Calculations on the reactant complex (RC) for the ligand-exchange reaction InCl3 + Al(CH3)3 → In(CH3)Cl2 + Al(CH3)2Cl in the gas phase (singlet spin state) with ωB97X-D3(BJ) yield an Al–Cl distance (bond formed in the reaction) of 5.35 Å and an Al-Cl Mayer bond order (bond formed by the reaction) of 0.00.
With ωB97X-D3(BJ), we obtain for the vapor-phase conversion of RuCl4 and AlH3 into RuHCl3 and AlH2Cl by exchange of ligands a new Al–Cl bond length in the second product of 2.10 Å, a MBO of the newly formed Al–Cl bond in product 2 of 1.18 and a Hirshfeld (stockholder) charge on the second product's Al atom of 0.52 e.
With ωB97X-D3(BJ), we obtain for the product complex for the gas-phase ligand-exchange reaction TaCl5 + AlI3 → TaCl4I + AlClI2 (singlet spin state) an Al–Cl distance (bond formed in the reaction) of 2.23 Å and an Al-Cl Mayer bond order (bond formed by the reaction) of 0.73.
With ωB97X-D3(BJ), we obtain for the gas-phase formation of Al(CH3)Cl2 and CH4 from Al(CH3)2Cl and HCl by protonolysis a length of the new aluminum–chlorine bond in the first reaction product of 2.09 Å, a MBO(Al–Cl) for the new bond in the first product of 1.21, a Hirshfeld partial charge on the Al atom of the first product of 0.56 e, a new H–C bond length in the second product of 1.10 Å and a MBO of the newly formed H–C bond in product 2 of 1.00.
With ωB97X-D3(BJ), we obtain for gaseous AlCl(AsH3)⁺ (doublet, cation of: (arsine)chloroaluminium) a r(Al-Cl) of 2.057 Å, a r(Al-As) of 2.551 Å and an angle subtended at Al by As and Cl of 103 °.
With ωB97X-D3(BJ), we obtain for the saddle point for the gas-phase Al(CH3)2Cl + SiH2Cl2 → Al(SiHCl2)(CH3)2 + HCl silylation reaction (along the singlet reaction coordinate) an Al···Cl separation in the bond undergoing cleavage of 2.48 Å, a MBO of the breaking Al–Cl bond of 0.46, a H···Si separation in the bond undergoing cleavage of 2.11 Å, a MBO of the breaking H–Si bond of 0.21, a r_Al–Si (forming bond) of 2.53 Å and a Mayer bond order of the developing aluminum–silicon bond of 0.56.
With ωB97X-D3(BJ), we obtain for the vapor-phase conversion of GeCl4 and AlH3 into GeHCl3 and AlH2Cl by exchange of ligands a new Al–Cl bond length in the second product of 2.10 Å, a MBO of the newly formed Al–Cl bond in product 2 of 1.18 and a Hirshfeld (stockholder) charge on the second product's Al atom of 0.52 e.
Calculations on gaseous AlCl2(OEt) with PBE0-D3(BJ) yield a R(Al-Cl), central atom-ligand of 2.071 Å, a R(Al-O), central atom-ligand of 1.665 Å, an IAO atomic charge at the Al center of 1.19 e and a net Bader charge on the Al center of 2.44 e.